When NaNiIrO4 (space group Imma) is calculated with HSE, the theoretical smallest valence-to-conduction band separation at the same k-point is 0.99 eV.
We ran r²SCAN on Co2Rh2Pt (space group C2/m) and found that its DOS(EF) (with SOC) is 0.96 per eV per atom and its cohesive energy with SOC is 5.00 eV per atom.
When Sr2Ag3Zn4In (space group P-4m2) is calculated with r²SCAN, the width of the hyperbolic frequency range is 0.00 eV and the average imaginary part of the interband relative permittivity (800–2500 nm) is 40.
When V4CuAlC2 (space group P-6m2) is calculated with r²SCAN, the carbon 2p occupation number per atom is 3.3 and the occupied C 2p band center relative to the Fermi level is -4.70 eV.
When K2NbI2Br4 (space group C2/m) is calculated with r2SCAN+rVV10, the avg. Bader charge (K) is 0.87 e, the avg. Bader charge (Nb) is 1.87 e, the avg. Bader charge (I) is -0.56 e and the avg. Bader charge (Br) is -0.62 e.
When CaCo2Ga (space group P6_3/mmc) is calculated with r²SCAN, the L* is 74, the a* is 2, the b* is -1 and the CIELAB chroma C* is 3.
We ran r2SCAN shifted to the HSE06 gap on Ga6Cr4Se15 (space group Cm) and found that its theoretical absorption onset energy minus bandgap is 0.09 eV, its direct absorption onset at α = 10 μm⁻¹ is 1.45 eV, its 589 nm absorption coefficient due to k-conserving transitions is 7.4 per μm and its ideal solar cell efficiency for a 0.5 μm thick absorber with direct absorption only is 20.9 %.
When the Mössbauer signal from 119Sn nuclei in Nb5Ru6Sn (space group Immm) is calculated with r²SCAN, the Sn Mössbauer isomer shift with respect to CaSnO3 or SnO2 is 1.27 mm/s, the tin quadrupole splitting Δ is 0.39 mm/s, the EFG Vzz (Sn) is -4.69 ×10²¹ V/m² and the EFG asymmetry (Sn) is 0.25.
When BaPt2P2 (space group P4/nmm) is calculated with r²SCAN, the D(EF) is 0.51 per eV per atom.
We ran r2SCAN+U on YbPuGe2O7 (space group C2) and found that its minimum Ge–O interatomic distance is 1.74 Å, its minimum Yb–O interatomic distance is 2.24 Å and its minimum Pu–O interatomic distance is 2.30 Å.
We ran r2SCAN shifted to the HSE06 gap on α-BeH2 and found that its zero-frequency electronic refractive index is 1.73, its electronic dielectric constant is 2.98, its RI at 589 nm is 1.76, its birefringence in the long-wavelength limit is 0.022, its birefringence at a wavelength of 589 nm is 0.024 and its Abbe no. is 39. In the lab, BeH2 (phase not stated) shows a refractive index of 1.648 (at 589 nm).
When Ni5RuZn6 (space group Cmmm) is calculated with r²SCAN, the width of the hyperbolic frequency range is 0.00 eV and the average imaginary part of the interband relative permittivity (800–2500 nm) is 37.
We ran r2SCAN shifted to the HSE06 gap on YInTeO6 (space group P-31c) and found that its direct absorption onset at α = 1 μm⁻¹ is 5.02 eV, its theoretical absorption onset energy minus bandgap is 0.29 eV, its direct absorption onset at α = 10 μm⁻¹ is 5.84 eV, its 589 nm absorption coefficient due to k-conserving transitions is 0.00 per μm and its ideal solar cell efficiency for a 0.5 μm thick absorber with direct absorption only is 0.0 %.
We ran r2SCAN+U on brownmillerite (Ca2FeAlO5) and found that its elastic constant C44 is 68.9 GPa, its elastic constant C55 is 68.5 GPa and its elastic constant C66 is 81.0 GPa.
When V12MoGe3 (space group Pmmm) is calculated with r²SCAN, the elastic constant C44 is 84.3 GPa, the elastic constant C55 is 76.0 GPa and the elastic constant C66 is 76.7 GPa.
When Cs2LiNbSe4 (space group Fddd) is calculated with r2SCAN+rVV10, the Bader volume averaged over Cs sites is 40.0 Å^3, the Bader volume averaged over Li sites is 3.7 Å^3, the Bader volume averaged over Nb sites is 15.7 Å^3 and the Bader volume averaged over Se sites is 44.2 Å^3.
We ran r2SCAN+U shifted to the HSE06 gap on MnF3 (space group C2/c) and found that its theoretical absorption onset energy minus bandgap is 0.01 eV, its direct absorption onset at α = 10 μm⁻¹ is 3.44 eV, its 589 nm absorption coefficient due to k-conserving transitions is 0.00 per μm and its ideal solar cell efficiency for a 0.5 μm thick absorber with direct absorption only is 14.6 %.
We ran r²SCAN on YNiZn (space group Pmma) and found that its formation enthalpy is -0.42 eV per atom.
We ran r2SCAN+rVV10 on C6H10N20O6 (space group P-1) and found that its density-of-states mass of conduction electrons is 12 m_0, its effective density of states in the conduction band at 300 K is 1.1e+21 cm⁻³, its energy separation between the two lowest conduction bands is 0.06 eV, its effective mass of a hole (m*h) is 11 m_0, its mh* (DOS) is 9.1 m_0 and its effective valence band density of states (300 K) is 6.8e+20 cm⁻³.
When AgNO2 (space group C2) is calculated with r2SCAN+rVV10, the me* along b is 1.1 m_0 and the electron mass parallel to the c-axis is 1.7 m_0.
We ran r2SCAN+U on Ag2CrO2 (space group P-3m1) and found that its silver 4d occupation number per atom is 9.8, its occupied Ag 4d band center relative to the Fermi level is -4.01 eV, its chromium 3d occupation number per atom is 4.1, its occupied Cr 3d band center relative to the Fermi level is -2.50 eV, its oxygen 2p occupation number per atom is 5.0 and its occupied O 2p band center relative to the Fermi level is -3.91 eV.
We ran r²SCAN on Ba2MgGa7 (space group P-4m2) and found that its avg. Bader charge (Ba) is 1.19 e, its avg. Bader charge (Mg) is 1.43 e and its avg. Bader charge (Ga) is -0.54 e.
We ran r²SCAN on LaNi2Bi2 (space group P4/nmm) and found that its lanthanum 5d occupation number per atom is 2.2, its occupied La 5d band center relative to the Fermi level is -2.42 eV, its lanthanum 4f occupation number per atom is 0.2, its occupied La 4f band center relative to the Fermi level is -1.53 eV, its nickel 3d occupation number per atom is 9.0 and its occupied Ni 3d band center relative to the Fermi level is -1.66 eV.
We ran r2SCAN+rVV10 on AgCdInSe3 (space group Cm) and found that its B/G ratio is 4.28, its vl is 3.52 km s⁻¹, its shear wave velocity is 1.48 km s⁻¹, its mean sound velocity vm is 1.68 km s⁻¹, its T_Debye is 165 K and its glass limit of κ_lat is 0.39 W/m·K.
When Rb3BAs2 (space group C2/c) is calculated with r2SCAN+rVV10, the rubidium 4p occupation number per atom is 6.0, the centre of gravity of the occupied Rb 4p states with respect to the top of the valence band is -11.70 eV, the boron 2p occupation number per atom is 2.5, the arsenic 4s occupation number per atom is 1.6, the centre of gravity of the occupied As 4s states with respect to the top of the valence band is -9.47 eV and the arsenic 4p occupation number per atom is 4.1.
When K3EuGe3O8(OH)2 (space group Pnma) is calculated with HSE, the theoretical VBM–CBM gap is 4.12 eV.
We ran r²SCAN on Ba2PdZn6 (space group P-3m1) and found that its Fermi-level DOS projected onto Ba 5d orbitals (per eV per Ba atom) is 1.10, its Fermi-level DOS projected onto Pd 4d orbitals (per eV per Pd atom) is 0.15 and its Fermi-level DOS projected onto Zn 3d orbitals (per eV per Zn atom) is 0.006.
We ran r²SCAN on perovskite KZnF3 (space group Pm-3m) and found that its B/G ratio is 2.12, its vl is 5.84 km s⁻¹, its shear wave velocity is 3.14 km s⁻¹, its mean sound velocity vm is 3.51 km s⁻¹, its T_Debye is 441 K and its glass limit of κ_lat is 1.2 W/m·K. Measurements on it find a longitudinal speed of sound of 5.733 km/s (cubic perovskite, 295 K, isotropic Hill average of measured single-crystal elastic constants, ultrasonic pulse), a transverse speed of sound of 3.121 km/s (cubic perovskite, 295 K, isotropic Hill average of measured single-crystal elastic constants, ultrasonic pulse) and a Debye temperature of 437.3 K (cubic perovskite, 295 K, from elastic constants, from Hill-average sound velocities, ultrasonic pulse).
We ran GW (G₀W₀@r2SCAN) on stibiocolumbite (NbSbO4) and found that its theoretical VBM–CBM gap is 4.15 eV. Measurements on it find a band gap of 3.12 eV (powder).
When Pt2AgGa2 (space group P4/mbm) is calculated with r²SCAN, the minimum Pt–Ga interatomic distance is 2.56 Å and the minimum Ag–Ag interatomic distance is 2.82 Å.
We ran r²SCAN on Cu2AuZn (space group P4/mmm) and found that its EFG Vzz (Cu) is -2.31 ×10²¹ V/m², its EFG asymmetry (Cu) is 0.79, its Cu quadrupolar coupling constant CQ (absolute value) is 12.3 MHz, its highest nuclear quadrupole resonance frequency of copper is 6.75 MHz, its EFG Vzz (Zn) is 1.20 ×10²¹ V/m² and its EFG asymmetry (Zn) is 0.00.
We ran r²SCAN on Sc12AgIn3 (space group P4/mmm) and found that its net spin moment is 0.38 μ_B/atom.